Simulation summary

When ordered Mg0.5Hg0.5Se (P3m1, no. 156) is calculated with r²SCAN, the lowest q = 0 optical phonon frequency ν_opt (minus sign if imaginary) is 18.88 cm-1.
When Mg5CdTe6 (P31m, no. 157) is calculated with PET-OMat-S (machine-learned potential), the ΔHf is -0.81 eV/atom.
When MgScInSi (Pmmm, no. 47) is calculated with r²SCAN, the ΔHf is -0.33 eV/atom.
We ran HSE06 on NaBHfO4 (I-4) (on the lattice of NaBTiO4) and found that its lowest q = 0 optical phonon frequency ν_opt (minus sign if imaginary) is 110.8 cm-1.